- rocksalt dysprosium bismuthide: r2SCAN+rVV10 average Dy Bader charge 1.60 e, average Bi Bader charge -1.60 e
- La6As2P3S [C2/m]: r2SCAN+rVV10 average La Bader charge 1.69 e, average As Bader charge -1.69 e, average P Bader charge -1.77 e, average S Bader charge -1.44 e
- ScPd$_{4}$Zn$_{5}$ [P4/mmm, tetragonal]: r²SCAN average Sc Bader charge 1.36 e, average Pd Bader charge -0.52 e, average Zn Bader charge 0.14 e
- Y$_{4}$GaAsSe$_{2}$ [P2/m, monoclinic]: r²SCAN average Y Bader charge 1.74 e, average Ga Bader charge -2.01 e, average As Bader charge -1.92 e, average Se Bader charge -1.51 e
- CsK$_{2}$TaO$_{4}$ [I-42m, tetragonal]: r²SCAN average Cs Bader charge 0.86 e, average K Bader charge 0.85 e, average Ta Bader charge 2.73 e, average O Bader charge -1.32 e
- CsNaS [P4/nmm, tetragonal]: r2SCAN+rVV10 average Cs Bader charge 0.74 e, average Na Bader charge 0.82 e, average S Bader charge -1.56 e
- Sr$_{2}$SnSeS$_{3}$ [Ama2, orthorhombic]: r2SCAN+rVV10 average Sr Bader charge 1.55 e, average Sn Bader charge 1.48 e, average Se Bader charge -1.08 e, average S Bader charge -1.17 e
- AgAl2Te3Br [Cm]: r2SCAN+rVV10 average Ag Bader charge 0.22 e, average Al Bader charge 2.04 e, average Te Bader charge -1.19 e, average Br Bader charge -0.75 e
- Y$_{2}$IrAl$_{4}$Ge$_{2}$ [I4/mmm, tetragonal]: r²SCAN average Y Bader charge 1.56 e, average Ir Bader charge -5.41 e, average Al Bader charge 1.67 e, average Ge Bader charge -2.19 e
- Ni$_{3}$Si$_{2}$ [Fdd2, orthorhombic]: r²SCAN average Ni Bader charge -0.30 e, average Si Bader charge 0.46 e
- Cu$_{6}$IrO$_{8}$Cl [Fm-3m, cubic]: r2SCAN+U average Cu Bader charge 1.18 e, average Ir Bader charge 1.93 e, average O Bader charge -1.03 e, average Cl Bader charge -0.77 e
- Mg$_{3}$Au$_{2}$Ga$_{2}$ [Cmmm, orthorhombic]: r²SCAN average Mg Bader charge 1.59 e, average Au Bader charge -1.72 e, average Ga Bader charge -0.66 e